According to HSE06 on r²SCAN geometries, an O atom (bonded to 1 Ga and 2 Zn; 3.70 Å from the defect) at interstitial H (charge -1; as a hydroxyl; nearest metals Ga at 2.4 Å, Zn at 2.5 Å, Zn at 2.9 Å, Zn at 2.9 Å and Ga at 3.1 Å) in amorphous InGaZnO4 (cooled at 3 K/ps) (remark: such values missed their lab check; a learned potential made the glass; metals trap two of the electrons, and in HSE06 such forms are almost never as stable as charge +1) has a quadrupole coupling C_Q of ¹⁷O of 3.61 MHz.
At the transition-state theory on rev-vdW-DF2//r²SCAN+rVV10 level, the reaction O-H* + ZnEt2 → O-ZnEt* + C2H6 (first ligand exchange) on hydroxylated HfO<sub>2</sub> (monoclinic) (-111), 2.3 terminal + 2.3 bridging OH/nm^2 (1.31 nm² slab cell) (remark: r2SCAN+rVV10 missed its lab check on barriers; a higher saddle may lie on the way) shows a log10 of the rate constant of crossing the barrier in s⁻¹ (from the adsorbed state, 100 °C) of 3.0, a log10 of the rate constant of crossing the barrier in s⁻¹ (from the adsorbed state, 200 °C) of 5.1, a log10 of the rate constant of crossing the barrier in s⁻¹ (from the adsorbed state, 300 °C) of 6.6 and a log10 of the rate constant of crossing the barrier in s⁻¹ (from the adsorbed state, 400 °C) of 7.5.
According to rev-vdW-DF2, the reaction H2* → 2 H* on Ru(0001) precovered with 0.6 cymene per nm² (1.59 nm² cell, cymene: p-cymene) (remark: this method missed its lab check on clean surfaces' barriers) has an activation barrier from the adsorbed reactant of 0.01 eV, a reverse activation barrier from the separately adsorbed products of 0.65 eV and an energy of the transition state relative to the gas-phase reactant of -0.47 eV.
At the ωB97M(2)//PBE0-D3(BJ) level, the gas-phase reaction AsH3 → AsH2 + H shows a bond dissociation enthalpy at 298 K of 311.4 kJ/mol.
According to harmonic transition-state theory on optB88-vdW//rev-vdW-DF2, cyclo[CH(SiCl<sub>3</sub>)CHCHCHCH]* -> (Cp)* + SiCl<sub>3</sub>* on Si-terminated CoSi<sub>2</sub>(111) (remark: the same calculation in rev-vdW-DF2 missed its lab check on barriers) has a log10 of the forward rate constant in s⁻¹ (200 °C) of -2.1, a log10 of the forward rate constant in s⁻¹ (300 °C) of 0.3, a log10 of the forward rate constant in s⁻¹ (400 °C) of 1.9, a log10 of the backward rate constant in s⁻¹ (300 °C, per site at unit coverages) of -4.3 and a log10 of the reaction probability per collision from the gas (300 °C) of -10.6.
According to HSE06 on r²SCAN geometries, an O atom (bonded to 2 In and 1 Ga; 3.64 Å from the defect) at interstitial H (charge +1; as a hydroxyl; nearest metals Zn at 2.2 Å, Zn at 2.5 Å, In at 2.6 Å, In at 2.7 Å and Ga at 2.9 Å) in amorphous InGaZnO_x (In/Ga/Zn molar ratio 5/1/6) (remark: such values missed their lab check; a learned potential made the glass) has a quadrupole coupling C_Q of ¹⁷O of 4.97 MHz.
At the binary-encounter-Bethe (BEB) theory on Hartree-Fock orbitals with an ωB97M-V threshold level, gaseous InOI (name: iodooxoindium) (remark: not checked against measurements) shows a total electron-impact ionization cross section at 10 eV of 0.234 Å², a total electron-impact ionization cross section at 12 eV of 0.925 Å², a total electron-impact ionization cross section at 15 eV of 2.62 Å², a total electron-impact ionization cross section at 20 eV of 5.04 Å², a total electron-impact ionization cross section at 30 eV of 7.83 Å² and a total electron-impact ionization cross section at 50 eV of 10.2 Å².
According to ωB97M-V//r²SCAN+rVV10, the reaction HCOOH → CHO2* + H* on amorphous Al<sub>2</sub>O<sub>3</sub> surface with an OH density of 7.2 nm⁻² (lateral cell area: 1.11 nm²) (remark: not checked against measurements; one patch of a glass that a learned potential made; the slab has a lower form) has a reaction energy (from the separated reactants to the adsorbed products) of -1.32 eV.
According to rev-vdW-DF2//r²SCAN+rVV10, the reaction Si3H8(g) → Si2H5* + SiH3* (dissociative adsorption) at two neighbouring rebonded atoms at a step's foot (bare Si and bare Si) on otherwise H-saturated Si(001)(2×1) containing rebonded SB steps (4.73 nm² slab cell) (remark: r2SCAN+rVV10 missed its lab check on barriers; a barrierless path may exist) has an activation barrier (from the adsorbed state) of 0.08 eV, a transition-state energy (relative to the separated reactants) of -0.51 eV, a reverse barrier of 2.32 eV and an overall barrier (largest rise from any state to a later one) of 0.08 eV.
According to r²SCAN on r²SCAN+rVV10 geometries, a surface W atom (bonded to H and 10 W; level with the adsorbate-free surface's top heavy atom) beside reacted SiH3(NiPr2) (split into C6H16NSi (on W) and H (on W)) on clean W(110) surface (adsorbed at an areal density of 0.88/nm²) (remark: other products may be lower) has a Bader charge of W (ground state) of 0.12 e and a Bader charge of W (with the core hole, counting its charge) of -0.46 e.
According to ωB97M-V/SMD//B3LYP-D4 with no outer waters, the monocation [In(C<sub>5</sub>H<sub>7</sub>O<sub>2</sub>)(OH)(H<sub>2</sub>O)<sub>3</sub>]⁺ in water solution (octahedral, singlet, ligand bound by 2 carbonyl O; ligand, in any protonation state: acetylacetonate) has a HOMO energy of -9.098 eV, a LUMO energy (may be a diffuse state) of 0.154 eV, a continuum solvation energy of -335.1 kJ/mol and a dipole moment (about the center of mass) of 11.60 D.
At the r2SCAN level, oxygen vacancy in amorphous mixed In–Ga oxide, metal ratio In:Ga = 1:2 (180-atom supercell, sample 3) (remark: a learned potential made the glass; not checked against measurements) shows a long-range migration barrier from the deepest site (charge +2) of 1.02 eV.